Calculated properties

[r2SCAN] amorphous 1:2:1 indium-gallium-zinc oxide, Ga atom (bonded to 4 O at 1.81 to 1.89 Å) (the 3rd highest in coupling of 3 such), undefected host, quenched structure no. 4 (remark: such values missed their lab check; a learned potential made the glass): quadrupole coupling C_Q of ⁷¹Ga = -14.2 MHz, field-gradient asymmetry η = 0.66